Computed values

r2SCAN+D3(BJ) gives Sc5Rh4Sn (110) (space group #123) (slab thickness = 8.9 Å) a calculated VBM–CBM gap of 0.0 eV.

RS-DDH gives MgCd7Te8 (space group #8) a calculated widest DOS gap near the Fermi level E_F of 1.513 eV and a calculated HOMO-LUMO gap of 1.513 eV.

HSE06 hybrid DFT predicts that As at the S position in Mg2Cd2STe3 (space group #6) (1 in every 4 substituted) has a calculated HOMO-LUMO gap of 0.000 eV.

r2SCAN-L predicts that BaH4O2Br2 (001) (space group #15) (slab thickness = 15.2 Å) has an EA of 1.7 eV.

r2SCAN meta-GGA predicts that MgZnSe2 (space group #26) has a length of lattice vector a of 4.099 angstrom, a length of lattice vector b of 7.135 angstrom and a lattice parameter c of 6.709 angstrom.

r2SCAN+SOC predicts that V substituting for Au in β-Ti3Au (space group Pm-3n) (1 in 8) (remark: doubtful: it includes the strain energy of another functional's geometry) has a ΔE_sub of 2.4 eV.

optB88-vdW gives Cs2WBr6 (111) (space group #225) (slab thickness = 6.1 Å) a work function Φ of 4.2 eV.

r2SCAN+D3(BJ)-ATM gives vanadium at the Zr position in SrLa2ZrO6 (space group #146) (1 in every 4 substituted) a net spin magnetisation per cell of 1 Bohr magnetons and a maximum atom-resolved spin moment of 0.838 Bohr magnetons.